First-principles data

When perovskite gadolinium indate (temperature: 300) is calculated with r2SCAN meta-GGA, the four-phonon scattering fraction for heat-carrying modes at room temperature from the Boltzmann transport equation with r2SCAN is 25.0 % and the Λ at κ_cum/κL = 0.5 (r2SCAN phonon BTE, 300 K) is 2.6 nm.
We ran r2SCAN meta-GGA on tetragonal yttrium pyrogermanate (temperature: 300) and found that its four-phonon scattering fraction for heat-carrying modes at room temperature from the Boltzmann transport equation with r2SCAN is 9.0 % and its Λ at κ_cum/κL = 0.5 (r2SCAN phonon BTE, 300 K) is 38.5 nm.